Simulation summary

Compound & Space group & Functional & Result \\
\hline
orthorhombic MoCoIr2 intermetallic & Amm2 & r²SCAN & resistivity × MFP, worst axis 28.2 ×10⁻¹⁶ Ω m² \\
triclinic Co2GeO3 & P-1 & r2SCAN+U & Ge–O nearest-neighbor distance 1.88 angstrom; Co–O nearest-neighbor distance 1.98 angstrom \\